Simulation summary

According to r2SCAN + SOC, electrons in AgCu2TaSe4 (space group P-42m) has a maximum S²σ/τ at 300 K for abs(S) ≥ 100 μV/K of 13 ×10¹⁰ W/(m K² s).
According to r2SCAN, trigonal Mg1 Se5 Zn4 (space group P3m1, trigonal) has a static dielectric constant of 9.
At the r2SCAN level, monoclinic Bi1 K1 P2 S6 (space group P2_1, monoclinic) shows a distance to the convex hull of 0.0 meV atom⁻¹, a cohesive energy Ec of 3.39 eV per atom, a mass per unit volume of 3.33 g/cm³ and a formation energy with SOC of -0.593 eV per atom.
At the r2SCAN and PBEsol+U level, rhombohedral As3 H4 Mn1 N1 S6 (space group R3, rhombohedral) shows an electronic part of the relative permittivity (εel) of 6.50, a lattice contribution to the static dielectric constant of 4.60, an optical refractive index of 2.55, a birefringence of 0.230, a reflectance R (hν < Eg) of 0.191 and an electronic polarizability of 42.5 Å³ per formula unit.